Simulation summary

B1 Bi1 Ni2 O10 P2 in P2$_1$/m, No. 11; r2SCAN+U; rms displacement at 298 K (B, a) 0.066 Å; rms displacement at 298 K (B, b) 0.071 Å; rms displacement at 298 K (B, c) 0.069 Å; rms displacement at 298 K (P, a) 0.063 Å; rms displacement at 298 K (P, b) 0.058 Å; rms displacement at 298 K (P, c) 0.059 Å
Bi6TeO12 in R-3; r2SCAN+rVV10; rms displacement at 298 K (Bi, c) 0.082 Å; rms displacement at 298 K (Bi, perpendicular to c) 0.083 Å; rms displacement at 298 K (Te, c) 0.061 Å; rms displacement at 298 K (Te, perpendicular to c) 0.079 Å; rms displacement at 298 K (O, c) 0.096 Å; rms displacement at 298 K (O, perpendicular to c) 0.110 Å
Mg3 N4 Sr1 Ti1 in Cm, No. 8; r2SCAN; rms displacement at 298 K (Ti, a) 0.059 Å; rms displacement at 298 K (Ti, b) 0.058 Å; rms displacement at 298 K (Ti, c) 0.062 Å; rms displacement at 298 K (N, a) 0.077 Å; rms displacement at 298 K (N, b) 0.072 Å; rms displacement at 298 K (N, c) 0.078 Å
post-perovskite MgGeO$_3$; r2SCAN; rms displacement at 298 K (O, a) 0.067 Å; rms displacement at 298 K (O, b) 0.065 Å; rms displacement at 298 K (O, c) 0.068 Å
Co1 Ga2 S4 in I$\bar{4}$2m, No. 121; r2SCAN; rms displacement at 298 K (Co, c) 0.089 Å; rms displacement at 298 K (Co, perpendicular to c) 0.099 Å; rms displacement at 298 K (Ga, c) 0.096 Å; rms displacement at 298 K (Ga, perpendicular to c) 0.089 Å; rms displacement at 298 K (S, c) 0.092 Å; rms displacement at 298 K (S, perpendicular to c) 0.094 Å
delafossite LaCuO2 in R-3m; r2SCAN; rms displacement at 298 K (La, c) 0.126 Å; rms displacement at 298 K (La, perpendicular to c) 0.074 Å; rms displacement at 298 K (Cu, c) 0.086 Å; rms displacement at 298 K (Cu, perpendicular to c) 0.129 Å; rms displacement at 298 K (O, c) 0.090 Å; rms displacement at 298 K (O, perpendicular to c) 0.104 Å
Mn2 O4 Si1 in Pnma, No. 62; r2SCAN+U; rms displacement at 298 K (Mn, a) 0.091 Å; rms displacement at 298 K (Mn, b) 0.082 Å; rms displacement at 298 K (Mn, c) 0.081 Å; rms displacement at 298 K (Si, a) 0.072 Å; rms displacement at 298 K (Si, b) 0.071 Å; rms displacement at 298 K (Si, c) 0.059 Å
C2 Li2 O4 in P2$_1$/c, No. 14; r2SCAN; rms displacement at 298 K (Li, a) 0.182 Å; rms displacement at 298 K (Li, b) 0.133 Å; rms displacement at 298 K (Li, c) 0.120 Å; rms displacement at 298 K (C, a) 0.112 Å; rms displacement at 298 K (C, b) 0.096 Å; rms displacement at 298 K (C, c) 0.094 Å
C$_4$H$_{12}$Cl$_2$FeO$_4$ in P2$_1$/c, No. 14; r2SCAN+rVV10; rms displacement at 298 K (Fe, a) 0.123 Å; rms displacement at 298 K (Fe, b) 0.117 Å; rms displacement at 298 K (Fe, c) 0.126 Å; rms displacement at 298 K (H, a) 0.208 Å; rms displacement at 298 K (H, b) 0.204 Å; rms displacement at 298 K (H, c) 0.208 Å
Ga1 In1 Mg1 Te4 in I$\bar{4}$, No. 82; r2SCAN+rVV10; rms displacement at 298 K (Mg, c) 0.145 Å; rms displacement at 298 K (Mg, perpendicular to c) 0.132 Å; rms displacement at 298 K (In, c) 0.120 Å; rms displacement at 298 K (In, perpendicular to c) 0.132 Å; rms displacement at 298 K (Ga, c) 0.119 Å; rms displacement at 298 K (Ga, perpendicular to c) 0.121 Å
P1 Rb3 S4 in Pnma, No. 62; r2SCAN+rVV10; rms displacement at 298 K (Rb, a) 0.161 Å; rms displacement at 298 K (Rb, b) 0.195 Å; rms displacement at 298 K (Rb, c) 0.160 Å; rms displacement at 298 K (P, a) 0.117 Å; rms displacement at 298 K (P, b) 0.138 Å; rms displacement at 298 K (P, c) 0.116 Å
Ca3 Mn1 N3 in Cmcm, No. 63; r2SCAN; rms displacement at 298 K (Ca, a) 0.082 Å; rms displacement at 298 K (Ca, b) 0.083 Å; rms displacement at 298 K (Ca, c) 0.077 Å; rms displacement at 298 K (Mn, a) 0.067 Å; rms displacement at 298 K (Mn, b) 0.062 Å; rms displacement at 298 K (Mn, c) 0.069 Å
Ca1 La2 O6 Rh1 in P2$_1$/c, No. 14; r2SCAN; rms displacement at 298 K (Rh, a) 0.056 Å; rms displacement at 298 K (Rh, b) 0.056 Å; rms displacement at 298 K (Rh, c) 0.057 Å; rms displacement at 298 K (O, a) 0.088 Å; rms displacement at 298 K (O, b) 0.089 Å; rms displacement at 298 K (O, c) 0.091 Å
Ca3 Mo1 O6 in P2$_1$/c, No. 14; r2SCAN; rms displacement at 298 K (Ca, a) 0.089 Å; rms displacement at 298 K (Ca, b) 0.080 Å; rms displacement at 298 K (Ca, c) 0.096 Å; rms displacement at 298 K (Mo, a) 0.063 Å; rms displacement at 298 K (Mo, b) 0.061 Å; rms displacement at 298 K (Mo, c) 0.063 Å
La5 Nb2 O12 in C2/m, No. 12; r2SCAN; rms displacement at 298 K (O, a) 0.085 Å; rms displacement at 298 K (O, b) 0.084 Å; rms displacement at 298 K (O, c) 0.086 Å
Cl1 H2 O2 Tm1 in P2$_1$/m, No. 11; r2SCAN+rVV10; rms displacement at 298 K (Tm, a) 0.072 Å; rms displacement at 298 K (Tm, b) 0.064 Å; rms displacement at 298 K (Tm, c) 0.087 Å; rms displacement at 298 K (O, a) 0.082 Å; rms displacement at 298 K (O, b) 0.087 Å; rms displacement at 298 K (O, c) 0.088 Å
Li6 Mo1 N4 in P4$_2$/nmc, No. 137; r2SCAN; rms displacement at 298 K (Li, c) 0.100 Å; rms displacement at 298 K (Li, perpendicular to c) 0.099 Å; rms displacement at 298 K (Mo, c) 0.057 Å; rms displacement at 298 K (Mo, perpendicular to c) 0.055 Å; rms displacement at 298 K (N, c) 0.076 Å; rms displacement at 298 K (N, perpendicular to c) 0.074 Å
CH$_3$KO$_4$S in P2$_1$/c, No. 14; r2SCAN+rVV10; rms displacement at 298 K (K, a) 0.162 Å; rms displacement at 298 K (K, b) 0.135 Å; rms displacement at 298 K (K, c) 0.137 Å; rms displacement at 298 K (H, a) 0.238 Å; rms displacement at 298 K (H, b) 0.295 Å; rms displacement at 298 K (H, c) 0.278 Å
Bi2 Ca4 O1 in I4/mmm, No. 139; r2SCAN+rVV10; rms displacement at 298 K (Ca, c) 0.127 Å; rms displacement at 298 K (Ca, perpendicular to c) 0.099 Å; rms displacement at 298 K (Bi, c) 0.092 Å; rms displacement at 298 K (Bi, perpendicular to c) 0.098 Å; rms displacement at 298 K (O, c) 0.271 Å; rms displacement at 298 K (O, perpendicular to c) 0.082 Å
Ni1 O10 P2 V2 in P2$_1$/c, No. 14; r2SCAN+U; rms displacement at 298 K (P, a) 0.057 Å; rms displacement at 298 K (P, b) 0.059 Å; rms displacement at 298 K (P, c) 0.067 Å; rms displacement at 298 K (O, a) 0.087 Å; rms displacement at 298 K (O, b) 0.081 Å; rms displacement at 298 K (O, c) 0.089 Å
Sr2YBiO6 in P21/c; r2SCAN; rms displacement at 298 K (Bi, a) 0.056 Å; rms displacement at 298 K (Bi, b) 0.055 Å; rms displacement at 298 K (Bi, c) 0.055 Å; rms displacement at 298 K (O, a) 0.092 Å; rms displacement at 298 K (O, b) 0.094 Å; rms displacement at 298 K (O, c) 0.095 Å
Ba3 La1 O6 Rh1 in R$\bar{3}$c, No. 167; r2SCAN; rms displacement at 298 K (O, c) 0.083 Å; rms displacement at 298 K (O, perpendicular to c) 0.092 Å
Ge1 Ni1 O6 Sb1 in P$\bar{3}$1c, No. 163; r2SCAN+U; rms displacement at 298 K (O, c) 0.081 Å; rms displacement at 298 K (O, perpendicular to c) 0.073 Å
Rb$_2$UO$_2$Cl$_4$·2H$_2$O in P$\bar{1}$, No. 2; r2SCAN; rms displacement at 298 K (Cl, a) 0.240 Å; rms displacement at 298 K (Cl, b) 0.218 Å; rms displacement at 298 K (Cl, c) 0.180 Å